First-principles data

formula & space group & method & mean interband ε2 from 800 to 2500 nm \\
\hline
Zr2ZnAl2 & C2/m & DFT-r2SCAN & 31 \\
Pt$_{2}$RhSe$_{6}$ & C2/m, #12 & r²SCAN+rVV10 & 21 \\